Simulation summary

Within HSE06, the (101̄0) surface plane of La₃NiInS₇ in P6₃ (S termination above S and La, from the bulk band edges) is found to have an ionization energy of 6.22 eV. The (001) surface of Cu2BeSiSe4 in I-42m (ending in half a plane of Cu over 2 Se, from the bulk band edges) was studied in HSE06, where its ionization energy equals 4.87 eV.